MACE-MPA-0 (machine-learned potential) predicts that CsBeBr3 in Cmc21 has an E_form of -1.54 eV per atom.
DFT (r2SCAN) predicts that La2Ir2Pt4Zn in C2/m has a D_calc of 14.82 g/cc, a ⟨dNN⟩ of 2.674 angstrom, a lattice parameter a of 9.750 angstrom, a lattice parameter b of 5.621 angstrom, a lattice parameter c of 6.171 angstrom and an interaxial angle β in the conventional cell of 92.51 deg.